Calculated properties

A neutral germanium antisite on the titanium site in TiNi6Ge (P4/mmm) (32-atom cell, from the pure elements) was studied in MACE-MPA-0 (machine-learned potential), where its formation enthalpy equals 0.98 eV.
Within DFT (PBEsol), UCrO4 (P2_1/c) is found to have a shortest interatomic contact of 1.914 Å.
a B2 ScCo(110) slab (8.7 Å film) was studied in DFT (PBEsol) (remark: doubtful), where its work function equals 3.96 eV.
Within HSEsol, a TiW3(010) slab (Immm) (6.6 Å film) is found to have a theoretical energy band gap of 0.00 eV.
Within r2SCAN meta-GGA, NbRu2Zn (Immm) is found to have a DOS within ~0.4 eV of EF of 0.775 states/eV per atom, a Hill shear modulus of 88.31 GPa, an aggregate Young's modulus Y (VRH) of 235.5 GPa, a Hill-averaged Poisson ratio of 0.333, a longitudinal sound velocity vl (polycrystalline) of 5.850 km/s and a transverse sound velocity vt of the polycrystalline aggregate of 2.926 km/s.
a BeAg2SnS4(100) slab (I-4) (5.6 Å film) was studied in r2SCAN+D3(BJ), where its electron affinity (EA) equals 3.44 eV.
Within GAM, Sc3Te4 (P-1) is found to have a DOS within ~0.4 eV of EF of 0.491 states/eV per atom.
The (11-20) surface of LaAuO (R-3m) (4.1 Å film) was studied in r2SCAN meta-GGA, where its γ_surf equals 0.74 J/m2.
Within DFT (PBEsol), molybdenum replacing niobium in KNaLaNbO5 (P4/nmm) (1 in 4) is found to have a net spin magnetisation per cell of 1 Bohr magnetons.
Strontium replacing calcium in CaIrInGa2Al (Pmma) (1 in 4) was studied in r2SCAN+rVV10, where its substitution energy equals 0.14 eV.
Within HISS, cobalt replacing palladium (next to 12 Pd) in CaPd7 (Fm-3m) (1 in 28) (remark: doubtful) is found to have a spin polarisation near the Fermi level of -48.56 % and a net spin magnetisation per cell of 8.869 Bohr magnetons.
A two-dimensional crystal of NiC4N2H8O4 (C2/m) (2 layers) was studied in r2SCAN+rVV10, where its orientationally averaged effective hole mass (harmonic average) equals 1.023 m_0 and its maximum spin magnetic moment on a single atom equals 1.674 Bohr magnetons.
Within r2SCAN meta-GGA, rubidium replacing barium in BaAuGe (P6_3/mmc) (12.5% Rb) is found to have an a-axis length of 4.441 Å, a c lattice constant of 9.965 Å, an average of the 12 shortest interatomic distances from the doping site of 3.637 Å and a change in cell volume per atom of 0.665 %.
Indium replacing tin in PbSnS2 (R-3m) (1 in 7) was studied in r2SCAN meta-GGA, where its substitution energy equals 0.04 eV.
Within DFT (PBEsol), MoZn6 (Fm-3m) is found to have a DOS within ~0.4 eV of EF of 0.671 states/eV per atom.
Within MACE-MPA-0 (machine-learned potential), the (100) surface of ramsdellite TiO2 (Pnma) (14.1 Å film) is found to have a γ_surf of 0.33 J/m2. Experimentally, TiO2 (rutile, P42/mnm) has a mean surface energy of 2.2 J/m² (calorimetry).